Computed values

| compound | space group | functional | remark | result |
|---|---|---|---|---|
| PtCoZnGa | F-43m | r2SCAN | not the ground state | DOS within ~0.2 eV of E_F 0.402 states/eV per atom; Fermi velocity averaged over the Fermi surface 7.134 10⁵ m/s; DOS spin polarization near E_F -22.71 %; largest atomic spin magnetic moment 1.503 Bohr magnetons |
| Cd₃InLa₆ | Pmm2 | vdW-DF-cx | doubtful | DOS within ~0.2 eV of E_F 1.242 states/eV per atom |
| NbPd₂W | Pmmm | OFR2 | - | DOS within ~0.2 eV of E_F 0.690 states/eV per atom |
| Al₄Ir₅Mo | P4/mmm | r2SCAN | - | DOS within ~0.2 eV of E_F 0.262 states/eV per atom |